DFT results

formula, symmetry, case, functional, result, experiment
Be2YKF8, "I-4m2, No. 119", -, HSE06 hybrid DFT, mean atomic volume 12.9 Å³ per atom, -
KPt4As, Cmcm, -, r2SCAN meta-GGA, magnetic moment 0.00 Bohr magnetons per atom, -
YOF, "I-4m2, No. 119", -, TASK, calculated E_g^dir − E_g (TASK) 0.40 eV, -
RhO2H, "Fdd2, No. 43", -, r2SCAN meta-GGA, magnetic moment 0.00 Bohr magnetons per atom, -
CrSiP2N6, "C2/c, No. 15", -, r2SCAN meta-GGA, volumetric mass density 4.21 g/cc; signed distance to the hull of all other phases (positive above) 70 meV per atom; energy of cohesion 4.99 eV per atom, -
SbF3, "Ama2, No. 40", -, r2SCAN+D3, magnetic moment 0.00 Bohr magnetons per atom, -
Pb3Bi, P-6m2, -, r2SCAN meta-GGA, mean atomic volume 31.1 Å³ per atom, -
Ru2RbP2, "I4/mmm, No. 139", -, r2SCAN+rVV10, volumetric mass density 5.54 g/cc; energy of cohesion 4.97 eV per atom; DOS at the Fermi level 0.45 per eV per atom, -
AlMgSr, "Imm2, No. 44", -, r2SCAN meta-GGA, volumetric mass density 2.68 g/cc; energy of cohesion 2.52 eV per atom; DOS at the Fermi level 0.50 per eV per atom, -
Cs2P4O11, C2, -, "an optimally tuned hybrid (PBE-based, with a spin-orbit correction)", calculated smallest vertical gap minus fundamental gap at the optimally tuned hybrid level 0.00 eV, -
Tl4InBr5, R-3m, -, r2SCAN+rVV10, volumetric mass density 7.22 g/cc; signed distance to the hull of all other phases (positive above) 10 meV per atom; energy of cohesion 2.85 eV per atom, -
RhK2CsF6, "R3m, No. 160", -, HSE06 hybrid DFT, calculated energy gap 4.67 eV, -
MoTaTiB6, "P-6m2, No. 187", -, r2SCAN meta-GGA, elastic shear modulus 211 GPa; Young's modulus (Y) 513 GPa, -
CuLi3SbO5, "P-1, No. 2", -, r2SCAN meta-GGA, ΔE_f -1.73 eV per atom, -
Mn7Cu2Bi8, P-3m1, -, r2SCAN+rVV10, volumetric mass density 9.34 g/cc; energy of cohesion 3.10 eV per atom; DOS at the Fermi level 0.298 per eV per atom, -
MoK3Cl6, "P21/c, No. 14", -, DFT (PBE), volumetric mass density 2.35 g/cc; signed distance to the hull of all other phases (positive above) 19 meV per atom; energy of cohesion 3.34 eV per atom, -
FeMnLaBaO6, "I-4, No. 82", -, r2SCAN meta-GGA, mean atomic volume 12.0 Å³ per atom, -
BaS2O7, "P2/c, No. 13", -, HSE06 hybrid DFT, calculated energy gap 7.21 eV, -
FeHfAs, "Pnma, No. 62", non-spin-polarized, r2SCAN meta-GGA, elastic shear modulus 104 GPa; Young's modulus (Y) 266 GPa, -
Au3BiI6, "C2/m, No. 12", -, r2SCAN+rVV10, ΔE_f -0.11 eV per atom, -
Y2CaBr6, "C2/m, No. 12", -, rev-vdW-DF2, mean atomic volume 30.8 Å³ per atom, -
CsCl-type CsH, "Pm-3m, No. 221", -, r2SCAN meta-GGA, calculated energy gap 3.18 eV, CsH (Fm-3m): band gap 4.4 eV (at zero pressure)
La2SBr2, "R-3m, No. 166", -, r2SCAN+rVV10, magnetic moment 0.00 Bohr magnetons per atom, -
AlLa3, "Cmcm, No. 63", -, DFT (PBE), volumetric mass density 5.78 g/cc; signed distance to the hull of all other phases (positive above) 41 meV per atom; energy of cohesion 4.20 eV per atom; DOS at the Fermi level 1.20 per eV per atom, "AlLa3 (hexagonal, P63/mmc): density 5.971 g/cm³ (X-ray density)"